Calculated properties

The recoil ejection of AlCl from the surface of clean Al(100) + 6.3 Cl/nm² (kick along the outward normal to the group fragment of 1 Al and 1 Cl as a whole with ligands that it shared with its neighbours, which has 7 Al-Al and 1 Cl-Al bonds to the surface and whose Al lies 5.03 Å below the highest atom, 1.27 nm² cell at 0 K, one trajectory after a recoil of 4.885 eV) was studied in r2SCAN molecular dynamics, where its largest displacement in the slab (as the fragment of 1 Al and 1 Cl comes clear) equals 1.37 Å.